Computed values

At the HSE06-D3(BJ)//r²SCAN+rVV10 level, (3-aminopropyl)triethoxysilane adsorbed on amorphous HfO$_{2}$ with 6.7 OH/nm² (lateral cell area: 1.19 nm²) (remark: not checked against measurements; one patch of a glass that a learned potential made) shows a ΔE$_{ads}$ for the molecularly adsorbed state (negative = stable) of -2.25 eV.

According to r²SCAN+rVV10, benzaldehyde adsorbed on amorphous SiO$_{2}$ with 4.1 OH/nm² (lateral cell area: 1.45 nm²) (remark: not checked against measurements; one patch of a glass that a learned potential made; the slab has a lower form) has a ΔE$_{ads}$ for the molecularly adsorbed state (negative = stable) of -1.34 eV.

According to rev-vdW-DF2//r²SCAN+rVV10, (cyclopentadienyl)tris(dimethylamido)hafnium adsorbed on a full inhibitor layer of benzenethiol (bound by PhSH → C6H5* + S* + ½ H2; 2.0 per nm²), less one molecule per cell, on clean W(110) (lateral cell area: 1.48 nm²) (remark: not checked against measurements) has a ΔE$_{ads}$ for the molecularly adsorbed state (negative = stable) of -1.43 eV.

At the r²SCAN+rVV10 level, TaCl5 adsorbed on clean Ru(0001) (lateral cell area: 1.01 nm²) shows a ΔE$_{ads}$ for the molecularly adsorbed state (negative = stable) of -4.08 eV.

According to HSE06-D3(BJ)//r²SCAN+rVV10, (1,3-cyclohexadiene)(p-cymene)ruthenium adsorbed on β-Si$_{3}$N$_{4}$(0001) with surface group densities of 6.0 nm⁻² (OH) and 6.0 nm⁻² (NH) (lateral cell area: 1.50 nm²) (remark: not checked against measurements; the slab has a lower form) has a ΔE$_{ads}$ for the molecularly adsorbed state (negative = stable) of -0.92 eV.

According to optB88-vdW//r²SCAN+rVV10, MoCl5 adsorbed on a full inhibitor layer of 1-hexyne (bound by BuCCH → C6H9* + ½ H2; 5.6 per nm²) on clean TiN(100) (lateral cell area: 1.78 nm²) (remark: not checked against measurements; it binds more strongly between the inhibitors; the adsorbed precursor is ionized, so this holds only at about one per cell) has a ΔE$_{ads}$ for the molecularly adsorbed state (negative = stable) of -1.21 eV.

At the HSE06-D3(BJ)//r²SCAN+rVV10 level, HfCl4 adsorbed on a full inhibitor layer of butylphosphonic acid (bound by BuPO3H2 + OH* → PC4H10O3* + H2O; 5.4 per nm²), less one molecule per cell, on amorphous Al$_{2}$O$_{3}$ with 7.2 OH/nm² (lateral cell area: 1.11 nm²) (remark: not checked against measurements; it binds more strongly between the inhibitors; one patch of a glass that a learned potential made; the reference layer relaxed to a lower form; the slab has a lower form) shows a ΔE$_{ads}$ for the molecularly adsorbed state (negative = stable) of -0.85 eV.

At the rev-vdW-DF2//r²SCAN+rVV10 level, tricarbonyl(trimethylenemethane)ruthenium adsorbed on a full inhibitor layer of pivalic acid (bound by tBuCOOH → C5H9O2* + ½ H2; 3.4 per nm²), less one molecule per cell, on clean Cu(111) (lateral cell area: 1.48 nm²) (remark: not checked against measurements; the inhibitors move aside, over an unknown barrier) shows a ΔE$_{ads}$ for the molecularly adsorbed state (negative = stable) of -0.32 eV.

According to optB88-vdW//r²SCAN+rVV10, tricarbonyl(trimethylenemethane)ruthenium adsorbed on a full inhibitor layer of acetylacetone (enol) (bound by Hacac → C5H7O2* + ½ H2; 3.3 per nm²), less one molecule per cell, on clean Mo(110) (lateral cell area: 1.54 nm²) (remark: not checked against measurements; it binds more strongly between the inhibitors) has a ΔE$_{ads}$ for the molecularly adsorbed state (negative = stable) of -0.65 eV.